First-principles data

When BiP (R3m) (under 0.5 GPa pressure) is calculated with GGA-PBEsol, the ρ_calc is 8.114 g/cc, the mean nearest-neighbour (NN) spacing is 2.744 Å and the minimum distance from Bi to any other atom is 2.744 Å.